First-principles data

Task: estimate the r2SCAN+rVV10 result for the (1 0 1) face of Ba5Bi2O2 (P4/mmm).
Answer: surface formation energy 0.60 J/m2